## Ca2NiSi (space group R3m)
r2SCAN+rVV10 results
resistivity times mean free path along worst axis: 37.7 ×10⁻¹⁶ Ω m²

## Sr2CuAsP (space group Pmmn)
r2SCAN+rVV10 results
resistivity times mean free path along worst axis: 247 ×10⁻¹⁶ Ω m²

## Nb3Ru3Pd2 (space group Pmmm)
DFT (r2SCAN) results
resistivity times mean free path along worst axis: 11.5 ×10⁻¹⁶ Ω m²

## MgFeIr6 (space group P4/mmm)
DFT (r2SCAN) results
resistivity times mean free path along worst axis: 10.5 ×10⁻¹⁶ Ω m²

## ScTi5 (space group C2/c)
DFT (r2SCAN) results
resistivity times mean free path along worst axis: 31.3 ×10⁻¹⁶ Ω m²

## ScRh8 (space group I4/mmm)
DFT (r2SCAN) results
resistivity times mean free path along worst axis: 10.5 ×10⁻¹⁶ Ω m²
spin polarisation of current: 8 %

## La2Pd3CuSb4 (space group P-4m2)
DFT (r2SCAN) results
resistivity times mean free path along worst axis: 30.6 ×10⁻¹⁶ Ω m²

## TaZnAl (space group Amm2)
DFT (r2SCAN) results
resistivity times mean free path along worst axis: 37.1 ×10⁻¹⁶ Ω m²

## CaLa2Ni8Pt (space group R-3m)
DFT (r2SCAN) results
resistivity times mean free path along worst axis: 27.0 ×10⁻¹⁶ Ω m²
spin polarisation of current: -14 %

## MnRu5Al6 (space group Cmmm)
DFT (r2SCAN) results
resistivity times mean free path along worst axis: 19.6 ×10⁻¹⁶ Ω m²

## BaIn2Ga (space group Amm2)
DFT (r2SCAN) results
resistivity times mean free path along worst axis: 29.7 ×10⁻¹⁶ Ω m²

## Fe3Pt2 (space group P4/mmm)
DFT (r2SCAN) results
resistivity times mean free path along worst axis: 20.1 ×10⁻¹⁶ Ω m²
spin polarisation of current: 57 %

## Sc4Co2Ag (space group R-3m)
DFT (r2SCAN) results
resistivity times mean free path along worst axis: 22.0 ×10⁻¹⁶ Ω m²

## CaScIrO6 (space group P-31c)
DFT (r2SCAN) results
resistivity times mean free path along worst axis: 70.2 ×10⁻¹⁶ Ω m²
spin polarisation of current: 100 %

## BaAg3 (space group Pmmn)
DFT (r2SCAN) results
resistivity times mean free path along worst axis: 60.3 ×10⁻¹⁶ Ω m²

## SrPd2GaGe (space group P4/nmm)
DFT (r2SCAN) results
resistivity times mean free path along worst axis: 21.3 ×10⁻¹⁶ Ω m²

## Ti2Mo2Ni (space group I4/mmm)
DFT (r2SCAN) results
resistivity times mean free path along worst axis: 24.1 ×10⁻¹⁶ Ω m²

## CrCo2Rh9 (space group P4/mmm)
DFT (r2SCAN) results
resistivity times mean free path along worst axis: 7.08 ×10⁻¹⁶ Ω m²
spin polarisation of current: -13 %

## Pd2Au (space group Immm)
DFT (r2SCAN) results
resistivity times mean free path along worst axis: 9.81 ×10⁻¹⁶ Ω m²
spin polarisation of current: 5 %

## Sc2GaGe2 (space group P4/mbm)
DFT (r2SCAN) results
resistivity times mean free path along worst axis: 18.3 ×10⁻¹⁶ Ω m²

## TiVFe (space group Cmcm)
DFT (r2SCAN) results
resistivity times mean free path along worst axis: 21.0 ×10⁻¹⁶ Ω m²

## La2CrAl3 (space group R-3m)
DFT (r2SCAN) results
resistivity times mean free path along worst axis: 37.3 ×10⁻¹⁶ Ω m²

## La5Sn3C (space group P6_3/mcm)
DFT (r2SCAN) results
resistivity times mean free path along worst axis: 106 ×10⁻¹⁶ Ω m²
spin polarisation of current: -76 %

## Cs2Zn3RhF12 (space group R-3m)
DFT (r2SCAN) results
resistivity times mean free path along worst axis: 350 ×10⁻¹⁶ Ω m²
spin polarisation of current: -21 %